First-principles data

At the PBE0-D3(BJ)//ωB97X-D3(BJ) level, the gas-phase reaction Y(CH(CH3)2)Cl$_2$ → YCl$_2$ + CH(CH3)2 (remark: not checked against measurements) shows a ΔE$_{diss}$(0 K) of 2.50 eV.
At the optB88-vdW//rev-vdW-DF2 level, O adatom on Rh(111) precovered with 3.0 PF$_3$ per nm² (in-plane cell area 1.01 nm²) (remark: the same calculation in rev-vdW-DF2 missed its lab check on clean surfaces) shows a ΔE$_{form}$ (ref. H$_2$O(g) and H$_2$(g)) of 0.21 eV and a change in adsorption energy relative to the clean surface (positive = weaker binding) of 0.05 eV.
According to r2SCAN+rVV10, one CO2 molecule in glassy As$_2$Se$_3$ (guest at the saddle point, in the migration bottleneck of one glass model, centred 1.16 Å from the nearest atom before gas insertion, tightest contact O to As 2.84 Å) (remark: a learned potential made the glass) has a guest harm. vib. freq. (highest, glass fixed) of 2380 1/cm, a 2nd highest guest harmonic frequency in the frozen-host approximation of 1340 1/cm, a rigid-host harmonic frequency ω of guest mode 3 (in descending order of frequency) of 580 1/cm, a harmonic wavenumber ν̃ of the 4th highest guest mode in a rigid glass matrix of 550 1/cm, a harmonic wavenumber ν̃ of the 5th highest guest mode in a rigid glass matrix of 180 1/cm and a harmonic wavenumber ν̃ of the 6th highest guest mode in a rigid glass matrix of 180 1/cm.
According to DFT (r2SCAN), a Zn atom (bonded to 4 O; 3.65 Å from the defect) at an O vacancy with one H 3.1 Å away (charge -1; as H on metal; the missing O was bonded to 3 Ga; the metals nearest to the vacant site are Ga at 1.6 Å, Ga at 2.3 Å, Ga at 2.6 Å, Ga at 3.0 Å and Zn at 3.2 Å) in amorphous In-Ga-Zn-O (In:Ga:Zn = 1:4:1) (remark: such values missed their lab check; a learned potential made the glass; it may ionize in a larger cell; metals trap two of the electrons, and in HSE06 such forms are almost never as stable as charge +1; includes a lasting rearrangement of the glass) has a ⁶⁷Zn quadrupole coupling C_Q (eQV_zz/h) of -10.8 MHz and an asymmetry parameter of the nuclear quadrupole interaction of 0.84.
According to LAK on r2SCAN geometries, an O atom (bonded to 3 Ga; 2.92 Å from the defect) at an O vacancy holding one H (charge -1; as H on metal; the missing O was bonded to 3 Ga; nearest metals Ga at 1.8 Å, Ga at 1.8 Å, Ga at 2.6 Å, Ga at 3.4 Å and Ga at 3.5 Å) in amorphous InGaO_x (In/Ga = 1/5) (remark: such values missed their lab check; a learned potential made the glass; metals trap two of the electrons, and in HSE06 such forms are almost never as stable as charge +1; includes a lasting rearrangement of the glass) has an oxygen-17 quadrupolar coupling C_Q of 5.48 MHz.
According to r2SCAN+rVV10, the reaction WF6 → WF5* + F* (dissociative adsorption) on bare monoclinic WO3(001) (1.08 nm² cell) has a zero-point vibrational contribution to the activation energy out of the adsorbed precursor state of 0.02 eV, a zero-point energy correction to the transition-state energy relative to the separated reactants of 0.04 eV, a change in the pre-reaction adsorption energy on including ZPE of 0.02 eV and a ΔZPE of reaction (separated reactants → product) of 0.03 eV.
According to r2SCAN+rVV10 on rev-vdW-DF2 geometries, an ordered monolayer of the amine C10H6F17N (R-NH2 → RNH2*, R = 1H,1H,2H,2H-perfluorodecyl) on bare (0001)-oriented cobalt surface (3.17 molecules/nm², 1 per cell) (remark: this kind of calculation missed its lab check; such changes were mostly too negative) has a Φ$_{coated}$ − Φ$_{uncoated}$ of -1.38 eV.
According to r2SCAN on HSE06 geometries, Ag$_{Si}$ in 4H-silicon carbide (4H polytype, charge -2, spin 1/2, on the hexagonal site of Si, about C1 symmetry, nucleus: C with 4 Si at 1.87 to 1.90 Å, 6.35 Å from the atom with the most spin) has a ∫(ρ↑ − ρ↓) dV over the atom's Voronoi cell of 0.048 electrons.
According to PBE0-D3(BJ) on r2SCAN+rVV10 geometries, one He atom in glassy GeSe$_2$ (most stable site in a single supercell, center 3.28 Å from the nearest unperturbed host atom, shortest guest–host distance d(He–Se) = 3.29 Å) (remark: not checked against measurements; a learned potential made the glass) has an incorporation energy relative to the isolated gas species (negative if bound) of -0.03 eV.
At the rev-vdW-DF2 level, the band of the bend of CH bonded to two C and Ru (mixed with the C-C stretch of CH bonded to two C and Ru; the 3rd highest in wavenumber of 6 such; 2 modes per cell) at the reacting site before the step O-Ru(C5H5)(CO)2* + H2O → O-Ru(OH)(CO)2* + CpH (earlier: RuCpEt(CO)2 binds at O-H and loses Et as C2H6) on α-cristobalite SiO2(101) with 4.9 single silanols per nm² (1.6 nm² cell) (remark: such values missed their lab check in r2SCAN+rVV10) shows an intensity-weighted band center in the harmonic approximation of 1051 1/cm.
At the binary-encounter-Bethe (BEB) theory on G0W0 levels//ωB97X-D3(BJ) level, gaseous SbFCl (name: chlorofluoroantimony) (remark: not checked against measurements) shows a ⟨σ$_{ion}$ v⟩ for Maxwellian electrons at kT_e = 2 eV of 2.9e-16 m³/s, a ⟨σ$_{ion}$ v⟩ for Maxwellian electrons at kT_e = 3 eV of 2.1e-15 m³/s, a ⟨σ$_{ion}$ v⟩ for Maxwellian electrons at kT_e = 5 eV of 1.3e-14 m³/s and a ⟨σ$_{ion}$ v⟩ for Maxwellian electrons at kT_e = 10 eV of 6.4e-14 m³/s.
According to DFT (r2SCAN), an H atom (of a hydroxyl; nearest O at 1.003 and 1.65 Å; its O has Zn at 2.02 Å (which has 4 O), In at 2.15 Å (6 O), In at 2.26 Å (6 O)) at interstitial H (charge +1; as a hydroxyl; nearest metals Zn at 2.2 Å, Zn at 2.5 Å, In at 2.6 Å, In at 2.6 Å and In at 2.8 Å) in amorphous InZnO_x (In/Zn = 1/2) (remark: such values missed their lab check, which had only other elements; a learned potential made the glass) has a NQCC C_Q for ²H of 0.185 MHz and an asymmetry parameter of the nuclear quadrupole interaction of 0.06.
According to DFT (r2SCAN), an In atom (bonded to 5 O; to 6 O without the defect; 2.68 Å from the defect) at an O vacancy holding one H (charge +1; as H on metal; the missing O was bonded to 3 In and 1 Ga; nearest metals Ga at 1.9 Å, In at 2.1 Å, In at 2.3 Å, In at 2.7 Å and In at 3.6 Å) in amorphous InGaO_x (In/Ga = 1/2) (remark: such values missed their lab check, which had only other elements; a learned potential made the glass) has a quadrupole coupling constant C_Q of ¹¹⁵In of 209 MHz and an asymmetry parameter of the nuclear quadrupole interaction of 0.19.
At the hybrid DFT (HSE06) level, monoclinic (P21/c) Hf0.5Zr0.5O2 with K on 6.25% of the cation sites and compensating vacancies on 4.69% of the O sites (stress-free, one quasi-random Hf15Zr15K2O61 cell) (remark: not checked against measurements) shows a theoretical band gap (counting any defect levels) of 5.23 eV.
According to HISS, interstitial O near the SiO$_2$/Si(001) interface under 1.5% biaxial tensile strain (5.1 Å into the amorphous SiO2 from interface 2, bonded to 1 O + 1 Si at charge 0, bonded to 2 Si at charge -2, Fermi level at the VBM of Si, against O2 molecules) (remark: one site in one model; the defect moves or rebonds away from this site; its depth differs with its charge; not checked against measurements) has an E$_f$ (q = -1) of 1.60 eV.
At the rev-vdW-DF2 level, the reaction SiFI* → SiI* + F* on Si-terminated Mo5Si3(110) shows a d$_{TS}$(F-Si), breaking bond of 2.36 Å, a transition-state imaginary-mode wavenumber with immobile slab atoms, sign dropped of 86 1/cm, a total net Bader charge of the adsorbed species in the TS geometry of -0.78 e and a zero-point energy contribution to the forward activation barrier of -0.02 eV.